Simulation summary

Within PBEsol on HSE06 geometries, an iridium-for-tin substitution in cassiterite (tin dioxide) (charge +2, spin 1/2, about D2h symmetry, nucleus: Ir with 6 O at 1.87 to 1.95 Å, part of the defect and with the most spin) (remark: transition-metal guests' couplings missed their lab check; much of the isotropic part may be the PAW potential's error; the PAW potential made test molecules' isotropic parts too large; the orbital term is left out, and may be large; the isotropic part lacks core polarization) is found to have an isotropic hyperfine constant a_iso of iridium-193 of -55.2 MHz.
Within DD-PBE0 on HSE06 geometries, an iridium-for-silicon substitution in 3C-silicon carbide (space group F-43m) (3C polytype, charge 0, spin 1/2, about Cs symmetry, nucleus: Ir with 4 C at 1.99 to 2.00 Å, part of the defect and with the most spin) (remark: transition-metal guests' couplings missed their lab check; probably depends on the cell's size; much of the isotropic part may be the PAW potential's error; the PAW potential made test molecules' isotropic parts too large; the orbital term is left out, and may be large; the isotropic part lacks core polarization) is found to have an isotropic hyperfine constant a_iso of iridium-193 of -15.9 MHz.
Within DD-PBE0 on HSE06 geometries, Ir on Zr's site in monoclinic ZrO2 (space group P21/c) (charge -2, spin 1/2, about C1 symmetry, nucleus: Ir with 4 O at 1.93 to 2.07 Å and 1 Zr at 2.83 Å, part of the defect and with the most spin) (remark: transition-metal guests' couplings missed their lab check; this charge is never the stable one; much of the isotropic part may be the PAW potential's error; the PAW potential made test molecules' isotropic parts too large; the orbital term is left out, and may be large; the isotropic part lacks core polarization) is found to have an isotropic hyperfine constant a_iso of iridium-193 of -46.5 MHz.
Within HSE, interstitial Ir in beta-Si3N4 (space group P63/m) (charge 0, spin 1/2, about C1 symmetry, nucleus: Ir with 3 N at 2.23 to 2.43 Å and 1 Si at 2.34 Å, part of the defect and with the most spin) (remark: transition-metal guests' couplings missed their lab check; much of the isotropic part may be the PAW potential's error; the PAW potential made test molecules' isotropic parts too large; the orbital term is left out, and may be large; the isotropic part lacks core polarization; in a test radical the isotropic part was over 25% off the all-electron value) is found to have an isotropic hyperfine constant a_iso of iridium-193 of 114 MHz.